- wurtz-stannite Li2CdSnS4: PBEsol electron effective mass 0.26 m₀
- Li3VS4 (P-43m): PBEsol electron effective mass 2.17 m₀
- ilmenite-type LN: PBE (remark: doubtful) electron effective mass 2.50 m₀
- ScIn2GaO6 (R3): PBEsol electron effective mass 0.28 m₀